Computed values

| crystal | space group | theory | result |
|---|---|---|---|
| monoclinic Pu₂Tl₃LiS₆ | C2/m | r2SCAN+rVV10 | m_e* at 9° from a 3.9 mₑ; electron effective mass in a direction tilted 9 degrees from the perpendicular to the ab plane 41 mₑ |
| monoclinic Fr₂OHBr | P2₁/m | r2SCAN+rVV10 | m_e* at 6° from the (100) plane normal 0.31 mₑ; electron effective mass along b 0.32 mₑ; electron m* at 6° relative to the c axis 0.33 mₑ |
| orthorhombic TcLa₃O₇ | Cmcm | DFT-r2SCAN | electron effective mass along b 1.8 mₑ; electron m* (∥ a) 22 mₑ |
| monoclinic PaMnPbO₆ | C2 | DFT-r2SCAN | electron effective mass in a direction tilted 5 degrees from the perpendicular to the ab plane 0.96 mₑ; electron effective mass along b 2.0 mₑ; m_e* at 5° from a 2.3 mₑ |
| trigonal Ni₃P₂Se₈ | P-3m1 | r2SCAN+rVV10 | m_e* (∥ ab) 0.32 mₑ; effective electron mass in the c direction 0.47 mₑ |
| monoclinic Zr₂MgK₂Se₆ | C2/m | r2SCAN+rVV10 | electron effective mass along b 0.60 mₑ; m_e* at 8° from a 0.78 mₑ; electron effective mass in a direction tilted 8 degrees from the perpendicular to the ab plane 2.5 mₑ |
| monoclinic C₄H₅O₂N₃ | P2₁ | r2SCAN+rVV10 | electron effective mass along b 1.6 mₑ; electron m* (∥ a) 1.7 mₑ |
| tetragonal V₂InYO₈ | I-4m2 | DFT-r2SCAN | m_e* (∥ ab) 2.9 mₑ; effective electron mass in the c direction 1.4 mₑ |
| monoclinic MnBa₅N₅ | C2/m | DFT-r2SCAN | electron effective mass along [101] 4.2 mₑ; electron effective mass along b 5.5 mₑ; electron effective mass along an axis tilted 6 degrees from [10−1] 6.5 mₑ |
| tetragonal BaSmCuO₅B | P4bm | DFT-r2SCAN | m_e* (∥ ab) 0.68 mₑ; effective electron mass in the c direction 38 mₑ |
| triclinic C₁₈H₂₄N₄O₈S₂ | P-1 | r2SCAN+rVV10 | effective mass of electrons at an angle of 7° to the crystallographic b axis 20 mₑ |
| monoclinic Ga₂CuAgTe₂Se₂ | C2 | r2SCAN+rVV10 | electron m* at 5° relative to the c axis 0.086 mₑ; electron effective mass along b 0.089 mₑ; m_e* at 5° from the (100) plane normal 0.10 mₑ |
| hexagonal MoW₇Se₁₆ | P-6m2 | r2SCAN+rVV10 | m_e* (∥ ab) 0.84 mₑ; effective electron mass in the c direction 0.53 mₑ |
| tetragonal TiP₂S₆ | P4₂/m | DFT-r2SCAN | m_e* (∥ ab) 2.5 mₑ; effective electron mass in the c direction 1.4 mₑ |
| triclinic C₁₃H₈BrNO₃S | P-1 | r2SCAN+rVV10 | m_e* at 22° from a 1.6 mₑ; electron effective mass in a direction tilted 10 degrees from the perpendicular to the ab plane 6.9 mₑ; electron effective mass along an axis tilted 7 degrees from [1−10] 11 mₑ |
| monoclinic Zn₂GeBr₆ | C2/c | r2SCAN+rVV10 | m_e* at 6° from a 0.44 mₑ; electron effective mass along b 0.61 mₑ; electron effective mass in a direction tilted 6 degrees from the perpendicular to the ab plane 17 mₑ |
| Tl2RuOF5 | I4mm | DFT-r2SCAN | effective electron mass in the c direction 49 mₑ |
| rhombohedral CoDyH₆ | R-3m | DFT-r2SCAN | m_e* (∥ ab) 0.67 mₑ; effective electron mass in the c direction 0.68 mₑ |
| triclinic AuK₂SbCl₆ | P1 | r2SCAN+rVV10 | electron effective mass along an axis tilted 19 degrees from [11−1] 0.87 mₑ; electron effective mass in a direction tilted 27 degrees from the perpendicular to the ab plane 1.5 mₑ; electron effective mass m* along a direction tilted 22° from the reciprocal axis b* 1.8 mₑ |
| monoclinic rubidium rhodizonate (RbC₃O₃) | C2/m | DFT-r2SCAN | electron m* at 15° relative to the c axis 1.1 mₑ; m_e* at 15° from the (100) plane normal 2.6 mₑ; electron effective mass along b 5.5 mₑ |
| scheelite-type silver pertechnetate | - | DFT-r2SCAN | m_e* (∥ ab) 1.2 mₑ; effective electron mass in the c direction 2.2 mₑ |
| CsNaTeCl6 | P312 | r2SCAN+rVV10 | m_e* (∥ ab) 3.3 mₑ; effective electron mass in the c direction 2.0 mₑ |
| hexagonal AlCa₆N₅ | P6₃/mcm | DFT-r2SCAN | m_e* (∥ ab) 0.45 mₑ; effective electron mass in the c direction 0.33 mₑ |
| monoclinic Rb₆Cl₅F | C2/m | r2SCAN+rVV10 | electron effective mass in a direction tilted 10 degrees from the perpendicular to the ab plane 0.45 mₑ; effective mass of electrons in the plane perpendicular to that direction 0.44 mₑ |